Calculated properties

Lu2CCl2 (R-3m)
functional: r2SCAN+D4
enthalpy of formation: -1.87 eV per atom

BaMgBiCl (P4/nmm, no. 129), temperature: 300, bands: hse06, carriers: electrons, doping: 19
functional: AMSET (r2SCAN's bands fitted to HSE06's, with spin-orbit coupling)
n-type Seebeck coefficient S (10¹⁹ cm⁻³, 300 K, AMSET): -284 μV/K

ZrCuSiAs-type LaZnAsO
functional: r²SCAN
ρ_calc: 6.43 g/cm3
energy relative to the most stable decomposition products: -130 meV/atom
E_coh: 4.86 eV per atom

IF7 (Pmn2_1, no. 31)
functional: r2SCAN+rVV10
enthalpy of formation: -1.47 eV per atom